formula & symmetry & functional & remark & energy relative to the composition-weighted average of Ge2BiSbTe5 and Ge2BiSbSe5 in their Cm forms [meV atom⁻¹] \\
\hline
Ge2BiSbTeSe4 & Cm & HSEsol & doubtful: it includes the strain energy of another functional's geometry & 14.48 \\